Task: estimate the r2SCAN meta-GGA result for InNiSc [Pmma].
Answer: density 6.81 g/cm^3, ΔE vs. competing phases 1 meV atom⁻¹, cohesive energy E_c 4.21 eV/atom and DOS at the Fermi level 0.72 per eV per atom

Task: estimate the MPB, on r2SCAN with the gap of HSE06 result for PZT 20/80 [Cmm2].
Answer: min. wavelength for anomalous dispersion (negative β_2) in a waveguide 585 nm

Task: estimate the the bands' velocities (r2SCAN, with PBEsol's spin-orbit correction) result for SbAs [R3m].
Answer: r2SCAN plasma energy including any spin-orbit correction 1.97 eV

Q: What does derived from AMSET without the carriers' screening of phonons (r2SCAN's bands fitted to HSE06's, with spin-orbit coupling), and from the phonons' Boltzmann equation (r2SCAN+rVV10) give for Pd3Se8Ta2 [Pbam]?
A: The dimensionless figure of merit at 600 K, optimised over electron concentration, with the phonon thermal conductivity scaled from 300 K is 0.44.

Task: estimate the r2SCAN meta-GGA result for GaGe2NaO6 clinopyroxene (remark: with a line 96% as strong at 838 cm⁻¹).
Answer: wavenumber of the most intense infrared band in the 770–1250 cm⁻¹ region 811 cm^-1

Q: What does r2SCAN meta-GGA give for AlS3Y [Ama2] (remark: without LO-TO splitting)?
A: The maximum zone-center phonon frequency (no LO-TO splitting) is 478 cm^-1.

Task: estimate the r2SCAN meta-GGA result for BaGe3Na3 [P63/m].
Answer: volume per atom 30.0 Å3/atom

Q: What does r2SCAN with the coupling to phonons give for N8ScZr6 [Fm-3m]?
A: The linear specific heat coefficient γ_el (r2SCAN, incl. any SOC correction) is 8.08 mJ/(mol K²).